Simulation summary

diamond cubic Si (Fd-3m), Sn on Si's site next to interstitial Fe, charge +1, spin 3/2, about C2v symmetry, nucleus: Si with 4 Si at 2.34 to 2.36 Å, 4.55 Å from the atom with the most spin, mean of 4 alike by PBEsol on HSE06 geometries (remark: the isotropic part lacks core polarization) → isotropic hyperfine constant a(²⁹Si) -3.37 MHz, A_dip(²⁹Si) (A∥ = A_iso + 2A_dip) -0.74 MHz
4H-silicon carbide (P63mc), substitutional W impurity at the Si site (WSi), 4H polytype, charge +1, spin 1/2, on the quasi-cubic site of Si, about Cs symmetry, nucleus: Si with 4 C at 1.88 to 1.91 Å, 3.17 Å from the atom with the most spin, mean of 2 alike by HSE06 hybrid DFT (remark: the isotropic part lacks core polarization) → isotropic hyperfine constant a(²⁹Si) -17.8 MHz, A_dip(²⁹Si) (A∥ = A_iso + 2A_dip) -1.12 MHz
alpha-quartz silicon dioxide, interstitial Fe (Fe(i)), charge +2, spin 2, about C1 symmetry, nucleus: Si with 4 O at 1.58 to 1.67 Å, 2.85 Å from the atom with the most spin, mean of 2 alike by DD-PBE0 on HSE06 geometries (remark: the isotropic part lacks core polarization) → isotropic hyperfine constant a(²⁹Si) -0.51 MHz, A_dip(²⁹Si) (A∥ = A_iso + 2A_dip) -0.67 MHz
β-silicon nitride, substitutional Ga impurity at the Si site (GaSi), charge 0, spin 1/2, about Cs symmetry, nucleus: Si with 4 N at 1.68 to 1.76 Å, 3.48 Å from the atom with the most spin, mean of 2 alike by HSE06 hybrid DFT (remark: the isotropic part lacks core polarization) → isotropic hyperfine constant a(²⁹Si) 4.66 MHz, A_dip(²⁹Si) (A∥ = A_iso + 2A_dip) -0.37 MHz